First-principles data

formula	symmetry	theory	result
Fe5Be	Cmmm	r2SCAN	net magnetization 2.1 μB per atom
(310)-oriented Tl2PbZrSe4 surface	C2/c, monoclinic	r2SCAN	γ_surf 0.3 J/m2